DFT (r2SCAN) run on ScAl(BO3)2 (R-3) finished: D_calc = 3.53 g cm⁻³, formation energy with respect to competing phases = 2 meV/atom, E_coh = 6.82 eV/atom
r²SCAN+rVV10 run on Ca₂FeRuSi₂ (P4̄m2, no. 115) finished: magnetic moment = 0.00 μ_B/atom
DFT (r2SCAN) run on BaTi₆O₁₃ (P1̄, no. 2), point defect Agᵢ (remark: may include the filling of a band) finished: E_b of one added Ag atom = -1.52 eV
r²SCAN+rVV10 run on Ag₂SnTeS₂ (Cmc2₁, no. 36) finished: calculated smallest valence-to-conduction band separation at the same k-point = 0.52 eV
r²SCAN+rVV10 run on BiCuTe (C2/m) finished: modulus of rigidity = 11 GPa, Young's modulus = 28 GPa
DFT (r2SCAN) run on Ti₃CuGa₂ (Cmmm, no. 65) finished: max. atomic moment = 0.80 μ_B, magnetisation μ_0M = 0.00 T, Fermi-level spin polarization magnitude = 0.00 %, energy gain of the FM state over the most stable alternative spin configuration = -6 meV per magnetic atom
r²SCAN+rVV10 run on ordered Hf₀.₂₅Zr₀.₇₅ (P6₃/mmc, no. 194) finished: D_calc = 8.17 g cm⁻³, formation energy with respect to competing phases = 36 meV/atom, E_coh = 6.14 eV/atom, DOS at E_F = 0.70 per eV per atom
r²SCAN+rVV10 run on Ti₃NbTl₂C₂ (101̄1) (P3m1, no. 156) finished: γ_surf = 2.16 J m-2
r²SCAN, against HSE06's band edges run on Ag₃Ge₅P₆ (I4̄3m, no. 217), point defect Fᵢ finished: E_C − E_D = 0.32 eV, acceptor level above the VBM = 0.61 eV, trap depth of the deepest defect level, relative to the nearest band edge = 0.32 eV
DFT (r2SCAN) run on TaMo₄ (I4/mmm, no. 139) finished: D_calc = 11.67 g cm⁻³, formation energy with respect to competing phases = -2 meV/atom, E_coh = 6.21 eV/atom, DOS at E_F = 0.37 per eV per atom
r²SCAN+rVV10 run on Tl₂CO₃ (C2/m, no. 12) finished: V/N = 17.1 Å³ per atom
DFT (r2SCAN) run on HfCrSi (Pnma, no. 62) finished: V/N = 15.8 Å³ per atom
DFT (r2SCAN) run on ThSc2 (Cmcm) finished: D_calc = 6.49 g cm⁻³, formation energy with respect to competing phases = 68 meV/atom, E_coh = 4.60 eV/atom, DOS at E_F = 1.62 per eV per atom
r²SCAN+U with 0 eV on Fe run on beta-FeMoO₄, u: Fe 0 finished: η_OER = 0.57 V, ΔG(OH* → O*) = 1.59 eV, OH* binding free energy ΔG_OH = 0.53 eV
DFT (r2SCAN) run on K₂PtIn (R3m, no. 160) finished: bulk elastic modulus = 12 GPa
DFT (r2SCAN) run on TaV₂C (P4/nmm, no. 129) finished: max. atomic moment = 0.74 μ_B, magnetisation μ_0M = 0.00 T, Fermi-level spin polarization magnitude = 0.00 %, energy gain of the FM state over the most stable alternative spin configuration = -17 meV per magnetic atom
DFT (r2SCAN) run on ZrRh (Pm-3m), (210) surface finished: γ_surf = 1.75 J m-2
DFT (r2SCAN) run on IrSe₂ (Pnma, no. 62) finished: magnetic moment = 0.00 μ_B/atom
DFT (r2SCAN) run on CuMgInTe₃ (P4̄, no. 81), elements: metals finished: minimum site-exchange energy of two unlike atoms = 0.22 eV
hybrid DFT (HSE06) run on Ag2HgGeSe2S2 (Pc) finished: calculated smallest valence-to-conduction band separation at the same k-point = 1.25 eV
DFT (r2SCAN) run on Rh₃₁Zn (Pm3̄m, no. 221) finished: formation energy per atom = -0.02 eV/atom
DFT (r2SCAN) run on BaPd₃Sn₂ (P6mm, no. 183) finished: bulk elastic modulus = 85 GPa
r²SCAN+rVV10 run on Mg4ZnO5 (I4/m) finished: D_calc = 4.33 g cm⁻³, formation energy with respect to competing phases = 13 meV/atom, E_coh = 5.06 eV/atom
an optimally tuned hybrid with spin-orbit coupling run on LiGaSnSe₄ (I4̄, no. 82) finished: calculated bandgap = 2.96 eV